Computed values

When a sheet of SrPb2O2Cl2 (space group C2/m) (1 layer) is calculated with SevenNet-l3i5 (machine-learned potential) (remark: doubtful: it includes the strain energy of another functional's geometry), the formation energy is -1.70 eV atom⁻¹.
When the (100) Sr2Pd2Ga surface (space group Fdd2, No. 43) (10.1 Å film) is calculated with SG4, the work function is 2.78 eV.
We ran r²SCAN+D4 on the (010) CdZn2O3 surface (space group Cc, No. 9) (15.1 Å film) and found that its conduction band minimum below the vacuum level is 4.86 eV.
When Y6AsS5 (space group C2/m, No. 12) is calculated with PET-MAD-S 1.6 (machine-learned potential), the Hill shear modulus is 42.18 GPa, the Young's modulus (Voigt–Reuss–Hill average) is 109.1 GPa, the maximum phonon frequency at Γ (simulation cell) is 272.6 cm^-1, the ν_H is 0.294, the polycrystalline longitudinal sound velocity is 5.431 km/s and the polycrystalline shear wave velocity is 2.935 km/s.
When ScAgCr2O8 (space group I-4m2, No. 119) is calculated with HSE06, the theoretical width of the largest electronic gap close to E_F is 2.114 eV and the theoretical occupied-unoccupied gap is 2.114 eV.
We ran HSE06 on a substitutional N impurity at the O site (next to 3 Ga) in ScInGa2O6 (space group Cm, No. 8) (1 in 18) and found that its substitutional energy is 4.46 eV.
We ran PBEsol on the (100) NbPt4Pd2 surface (space group C2/m, No. 12) (8.7 Å film) and found that its work function is 4.93 eV.
When Hf4RhPd (space group Cmmm, No. 65) is calculated with PBEsol, the V/N is 18.5 Å³/atom.